We ran harmonic transition-state theory on RPBE//rev-vdW-DF2 on the decomposition of surface-bound CH₂C(O)CHC(CH₂)O to surface-bound CH₂C(O)CHC(CH)O and hydrogen adatom on Rh(100) and found that its log10 of the forward rate constant in s⁻¹ (200 °C) is 6.3, its log10 of the forward rate constant in s⁻¹ (300 °C) is 7.5, its log10 of the forward rate constant in s⁻¹ (400 °C) is 8.4 and its log10 of the backward rate constant in s⁻¹ (300 °C, per site at unit coverages) is 8.1.